First-principles data

Within isotropic Eliashberg theory in PBEsol, Li2CoH4 (#139) is found to have a superconducting critical temperature Tc from the isotropic Eliashberg equations of 0.0 K.

Within r2SCAN, LaAlH6 (#166) is found to have a frequency of the highest optical mode at q = 0 neglecting LO–TO splitting of 1686 cm⁻¹ and a min. optical phonon freq. of -144 cm⁻¹.

Within r2SCAN, NaHf2CO2 (#164) is found to have a net spin moment of 0.00 μB/atom.

LuOs2Si2 (I4/mmm) was studied in phonons alone in r2SCAN, at 300 K, where its mean free path of conduction electrons at 300 K with the r2SCAN meta-GGA equals 6.4 nm.

AlTeBr (#186) was studied in at 0 K, r2SCAN+rVV10, where its maximum clamped Pockels coefficient r^S equals 2.15 pm/V, its largest n³r at constant strain equals 21.0 pm/V and its maximum clamped electro-optic figure of merit n³r/ε (ε along the field) equals 2.81 pm/V.

LiCu3S8 (R-3) was studied in r2SCAN, where its crystallographic density Dx equals 3.82 g/cm^3, its formation energy ΔEcp relative to the most competing phases equals 32 meV per atom, its atomisation energy per atom equals 3.38 eV atom⁻¹ and its electronic DOS g(EF) equals 0.54 per eV per atom.

Within r2SCAN, LaCuTeS (#14) is found to have an off-diagonal fraction κOD/κL at 300 K (BTE, r2SCAN) of 8 %, a r2SCAN anisotropy ratio (max/min) of the lattice thermal conductivity κL at 300 K of 1.6, a smallest principal value of the lattice thermal conductivity tensor at 300 K calculated with the r²SCAN functional of 1.38 W m-1 K-1, a mean phonon Γ/ω (r2SCAN, 300 K) of 2.3 %, a lattice thermal conductivity along the most conductive direction at 300 K (BTE, r2SCAN) of 2.24 W m-1 K-1 and a mean free path above which phonons carry half of the heat at 300 K (Boltzmann transport, r²SCAN) of 27.8 nm.

Mg3ZrHg5 (R3m) was studied in r2SCAN+rVV10, where its net spin moment equals 0.00 μB/atom.

Li2B2S5 (#63) was studied in r2SCAN with independent particles and HSE06's gap, where absorption reaches 1 per μm (remark: by direct transitions alone, 0.19 eV above the indirect gap), where its threshold energy hν for an absorption coefficient of 1 per micron equals 3.61 eV.

BaP8 (#12) was studied in r2SCAN, where its ΔHf equals -0.30 eV atom⁻¹.

K2AuNbO4 (#38) was studied in r2SCAN, where its clamped-ion dielectric permittivity ε(∞) equals 4.85.

Within PET-MAD scaled to r2SCAN, in a cluster expansion on structures that the potential relaxed and DFT didn't, ZrIn (P4/mmm) (remark: or higher) is found to have an onset temperature of the fully disordered phase (DFT-scaled ML-potential cluster expansion) of 4000 K.

Sr2CoO4 (I4/mmm) was studied in r2SCAN (remark: the magnetic order is undecided), where its largest local moment equals 1.69 Bohr magnetons, its saturation magnetization equals 0.26 T, its unsigned degree of spin polarisation at EF equals 66 % and its energy of the lowest non-ferromagnetic order relative to the ferromagnetic state equals 0.0 meV per magnetic atom.

KZnPS4 (#23) was studied in r2SCAN+rVV10, where its ΔHf equals -0.84 eV atom⁻¹.

Within r2SCAN, RbSc(SO4)2 (#147) is found to have a crystallographic density Dx of 2.94 g/cm^3, a formation energy ΔEcp relative to the most competing phases of -22 meV per atom and an atomisation energy per atom of 5.00 eV atom⁻¹.

Sb3AsO2S4 (#1) was studied in r2SCAN+D4, where its ΔHf equals -0.62 eV atom⁻¹.